Simulation summary

Q: What does HSE06 give for Ga2S2Se (space group Imm2)?
A: The theoretical band gap is 1.70 eV.

Task: estimate the HSE06 result for NbMoPt4 (space group Pmmm).
Answer: theoretical band gap 0.00 eV